crystal & symmetry & system & functional & remark & result \\
\hline
Pt$_3$HfS$_8$ & P-3m1, no. 164 & +1.5% biaxial strain in the (0001) plane & optB88-vdW & - & energy relative to the unstrained cell 5.381 meV/atom; mean in-plane stress, positive in tension 2.869 GPa \\
CdLi$_2$GeSe$_2$Te$_2$ & Fmm2, no. 42 & -1% biaxial strain in the (010) plane & PBEsol & - & energy relative to the unstrained cell 0.959 meV/atom; mean in-plane stress, positive in tension -0.573 GPa \\
B$_2$NP & I-42d, no. 122 & -1% uniaxial strain along [100] & PBEsol & - & energy relative to the unstrained cell 1.227 meV/atom; uniaxial stress, positive in tension -4.443 GPa \\
ordered Mg$_{0.4}$Cd$_{0.6}$S & R3m, no. 160 & -0.75% biaxial strain in the (0001) plane & MS1 & - & energy relative to the unstrained cell 1.030 meV/atom; mean in-plane stress, positive in tension -0.781 GPa \\
LaNbO$_4$ (lanthanum orthoniobate) & I4$_1$/a, no. 88 & -1.5% uniaxial strain along [001] & r2SCAN & - & energy relative to the unstrained cell 1.344 meV/atom; uniaxial stress, positive in tension -2.033 GPa \\
NbHfC$_2$ & R-3m, no. 166 & +3% biaxial strain in the (11-20) plane & PET-OMat-S (machine-learned potential) & - & energy relative to the unstrained cell 33.66 meV/atom; mean in-plane stress, positive in tension 14.52 GPa \\
ordered Ga$_{0.5}$Al$_{1.5}$NP & Pm, no. 6 & +4.5% uniaxial strain along [001], other dimensions held & MACE-MPA-0 (machine-learned potential) & - & energy relative to the unstrained cell 16.88 meV/atom; uniaxial stress, positive in tension 7.635 GPa \\
alpha-Bi$_2$SeO$_5$ & Aem2, no. 39 & +1.6% uniaxial strain along [001] & rVV10 & - & energy relative to the unstrained cell 1.191 meV/atom; uniaxial stress, positive in tension 1.452 GPa \\
Si$_7$C & Pmm2, no. 25 & -1.2% uniaxial strain along [010] & PBEsol & - & energy relative to the unstrained cell 1.474 meV/atom; uniaxial stress, positive in tension -2.291 GPa \\
ordered Zn$_{0.4}$Cd$_{0.6}$S$_{0.2}$Se$_{0.8}$ & Imm2, no. 44 & -0.75% biaxial strain in the (001) plane & PBEsol & - & energy relative to the unstrained cell 0.506 meV/atom; mean in-plane stress, positive in tension -0.435 GPa \\
La2NiZn & Amm2 & +1.5% biaxial strain in the (001) plane & PET-OMat-S (machine-learned potential) & - & energy relative to the unstrained cell 1.713 meV/atom; mean in-plane stress, positive in tension 0.731 GPa \\
antiperovskite Ca3SnO & Pm-3m & +0.75% biaxial strain in the (111) plane & r2SCAN & - & energy relative to the unstrained cell 1.167 meV/atom; mean in-plane stress, positive in tension 1.096 GPa \\
RbTaF3 & Pm-3m & -1.5% biaxial strain in the (001) plane & PBEsol & doubtful & energy relative to the unstrained cell 2.652 meV/atom \\
HfSSe & P3m1 & -3% biaxial strain in the (0001) plane & rev-vdW-DF2 & - & energy relative to the unstrained cell 22.05 meV/atom; mean in-plane stress, positive in tension -5.110 GPa \\
rutile GeO2 & P42/mnm & -2.25% biaxial strain in the (110) plane, other dimensions held & optB88-vdW & - & energy relative to the unstrained cell 19.16 meV/atom; mean in-plane stress, positive in tension -14.42 GPa \\
CGe$_2$Si$_5$ & P3m1, no. 156 & +1.5% shear strain between [11-20] and [1-100] & HSE06 & - & energy relative to the unstrained cell 0.801 meV/atom; shear stress 0.989 GPa \\
ordered In$_{0.5}$Al$_{0.5}$S$_{0.5}$Te$_{0.5}$ & Pm, no. 6 & -0.5% biaxial strain in the (001) plane & PET-OMAD-S+D3(BJ) (machine-learned potential) & doubtful: it relaxed to a cell whose proportions differ from the given one's by over 8% & energy relative to the unstrained cell 0.228 meV/atom; mean in-plane stress, positive in tension -0.318 GPa \\
InGa2AlP4 & P-4m2 & +1% biaxial strain in the (001) plane, other dimensions held & GFN1-xTB (tight binding) & - & energy relative to the unstrained cell 2.221 meV/atom; mean in-plane stress, positive in tension 1.515 GPa \\
orthorhombic dicadmium stannate & - & -2.4% biaxial strain in the (100) plane & MACE-MPA-0 (machine-learned potential) & - & energy relative to the unstrained cell 10.82 meV/atom; mean in-plane stress, positive in tension -5.643 GPa \\
2H-ScCuO2 & P63/mmc & +2.25% shear strain between [0001] and [11-20] & PBEsol & - & energy relative to the unstrained cell 0.373 meV/atom; shear stress 0.420 GPa \\
Pb$_3$Mg$_2$S$_3$Se$_2$ & R-3m, no. 166 & +1% biaxial strain in the (10-10) plane & r2SCAN & - & energy relative to the unstrained cell 1.541 meV/atom; mean in-plane stress, positive in tension 1.016 GPa \\
ordered Cd$_{0.4}$Zn$_{0.6}$S$_{0.2}$Se$_{0.8}$ & R3m, no. 160 & -4.5% biaxial strain in the (11-20) plane & PBEsol & - & energy relative to the unstrained cell 30.93 meV/atom; mean in-plane stress, positive in tension -4.508 GPa \\
Ni$_2$FeMgC & P4/mmm, no. 123 & -0.5% uniaxial strain along [100] & MACE-MPA-0 (machine-learned potential) & - & energy relative to the unstrained cell 0.210 meV/atom; uniaxial stress, positive in tension -1.230 GPa \\
ordered Mg$_{0.5}$Zn$_{0.5}$O & Cmmm, no. 65 & -1.5% biaxial strain in the (001) plane & PBEsol & - & energy relative to the unstrained cell 2.231 meV/atom; mean in-plane stress, positive in tension -1.788 GPa \\